antipolar Pbca phase of Hf₀.₅Zr₀.₅O₂ with Y substituted on 6.25% of the cation sites and 1.56% of the O sites vacant for charge compensation, coherent with the (001) plane of the polar phase at -2% biaxial strain, in its own most stable orientation, one SQS supercell (Hf₁₅Zr₁₅Y₂O₆₃) by LDA (remark: not checked against measurements) => energy relative to the polar Pca21 film -43.0 meV per formula unit
antipolar orthorhombic (Pbca) ZrO2 with Gd on 6.25% of the cation sites and compensating vacancies on 1.56% of the O sites, clamped to the polar phase's (001) plane at -1% biaxial strain, in its own lowest orientation, one quasi-random Zr30Gd2O63 cell by r²SCAN (remark: not checked against measurements) => energy relative to the polar Pca21 film -8.0 meV per formula unit
antipolar Pbca phase of ZrO₂ with Sr substituted on 3.12% of the cation sites and 1.56% of the O sites vacant for charge compensation, coherent with the (111) plane of the polar phase at -2% biaxial strain, in its own most stable orientation, one SQS supercell (Zr₃₁SrO₆₃) by LDA (remark: not checked against measurements) => energy relative to the polar Pca21 film -20.3 meV per formula unit
antipolar orthorhombic (Pbca) HfO2 with Mg on 3.12% of the cation sites and compensating vacancies on 1.56% of the O sites, clamped to the polar phase's (111) plane at -1% biaxial strain, in its own lowest orientation, one quasi-random Hf31MgO63 cell by HSE06 on r2SCAN+rVV10 geometries (remark: not checked against measurements) => energy relative to the polar Pca21 film -14.8 meV per formula unit